Calculated properties

| formula | space group | case | functional | remark | result |
|---|---|---|---|---|---|
| PdSe₂ | Pa3̄, #205 | Ti substituting for Pd, substitution level 1/8 | hybrid DFT (HSE06) | - | density of states within about 0.4 eV of the Fermi level 0.482 states/eV per atom |
| Y₃Pd₂Sn₃ | P6̄2m, #189 | (101̄0) face, 13.1 Å slab | hybrid DFT (HSE06) | - | computed band gap 0.00 eV |
| RbNbCl₆ | R3̄, #148 | (112̄0) face, 14.1 Å slab | hybrid DFT (HSE06) | - | surface energy 0.02 J/m2 |
| NiCuAl₂ | Fm3̄m, #225 | (110) face, 4.1 Å slab | vdW-DF2 | - | work function 4.83 eV |
| NbMoO4 | I-4m2 | - | PET-OMAD-S (machine-learned potential) | without LO-TO splitting | highest zone-center phonon 576 cm-1 |
| C₃N | Cmmm, #65 | - | r2SCAN+D3(BJ) | - | lattice constant a 4.254 Å; lattice constant b 7.362 Å; lattice constant c 6.399 Å |
| ScGeSb₃Te₇ | P3m1, #156 | Si substituting for Sb (site 3 of 3), substitution level 1/9 | hybrid DFT (HSE06) | - | computed widest gap near the Fermi level 0.288 eV; computed gap between filled and empty levels 0.000 eV |
| MgHf2Ni2 | - | (100) film, about 7 Å thick (on the ordered crystal's own axes) | rev-vdW-DF2 | - | work function 4.16 eV |
| BaSn₂Te₃ | Pmc2₁, #26 | (110) face, 4.1 Å slab | DFT (PBEsol) | - | surface energy 0.29 J/m2 |
| Ti₅Ge₃O | P6₃/mcm, #193 | - | DFT (LDA) | - | density of states within about 0.4 eV of the Fermi level 0.586 states/eV per atom |
| AgCrO₃F | C2/m, #12 | N substituting for O (1-fold site), 16.7% N substitution | optB88-vdW | - | net spin moment of the cell 1 μB; largest spin moment on one atom 0.354 μB |
| Fe₄RhPt | F4̄3m, #216 | neutral Rh on the Pt site, 24 atoms per supercell | DFT (PBEsol) | - | density of states within about 0.4 eV of the Fermi level 1.175 states/eV per atom; spin polarisation near the Fermi level 33.57 %; net spin moment of the cell 37.48 μB; largest spin moment on one atom 2.123 μB |
| La2Pd2O5 | P42/m | In substituting for Pd, 1 in 8 | hybrid DFT (HSE06) | - | computed widest gap near the Fermi level 1.766 eV; computed gap between filled and empty levels 1.766 eV; net spin moment of the cell 1 μB; largest spin moment on one atom 0.681 μB |
| Ca2LaTaO6 | R-3 | Mo substituting for Ta, 1 in 7 | DFT (r2SCAN) | - | substitution energy 4.17 eV |
| TaW₂Mo | F4̄3m, #216 | (110) face, 9.0 Å slab | DFT (r2SCAN) | - | surface energy 3.25 J/m2 |
| Hf3V2Se9Te | P3m1 | neutral Hf-on-V antisite (next to 3 Se and 3 Te), 45-atom cell | rVV10 | - | largest spin moment on one atom 1.339 μB |